LiH2PO3 (Pna21): calculated and measured properties

Density: expt.: 2.02 g/cm³ (single crystal) | calculated: r²SCAN 2.03 g/cm³